Computed values

compound, space group, system, functional, result
(110)-oriented orthorhombic OsAc₂N₃ surface, Immm, -, r2SCAN+rVV10, E_vac − EF 2.88 eV
Pb4Ru4O13, F-43m, -, r²SCAN, enthalpy of formation -1.26 eV atom⁻¹
triclinic SnCd₆Mg₁₁Se₆S₁₂, P1, -, HSEsol, bandgap calculated with spin–orbit coupling (SOC) 1.97 eV; mass per unit volume 3.62 g cm⁻³; E_hull (compound itself excluded from the hull) 88 meV/atom
(100)-oriented tetragonal GaCu₃ surface, I4/mmm, slab: large, r²SCAN, r²SCAN adsorption energy of S -1.84 eV
Sr11O10S, R-3m, -, r²SCAN, total magnetic moment per atom 0.00 μB per atom
monoclinic Al₄Re₇Mo, P2/m, -, r²SCAN, enthalpy of formation -0.29 eV atom⁻¹
tetragonal Ru₂Co₂Y₂CaSrSi₄, P4mm, -, "a learned potential, on slabs that it relaxed and DFT didn't", "area-weighted surface energy of the Wulff shape (MLIP-relaxed slabs, no DFT relaxation) 0.89 J m-2; Wulff area fraction of the main facet family from slabs relaxed with a machine-learning potential but not with DFT 63 %; flatness of the Wulff construction from slabs optimized with a machine-learned interatomic potential and not with DFT 3.37; elongation of the equilibrium crystal shape from slabs relaxed with a machine-learned potential rather than DFT 1; Wulff shape sphericity (MLIP-relaxed slabs, no DFT relaxation) 0.72"
(001)-oriented monoclinic Zn₂Pd₃Ti surface, P2/m, -, r²SCAN, surface energy σ 1.15 J m-2